compound & system & functional & zero-point energy [eV] \\
\hline
gaseous P(SH)⁻ & doublet, anion of: (sulfanyl)phosphorus & ωB97X-D3(BJ) & 0.239 \\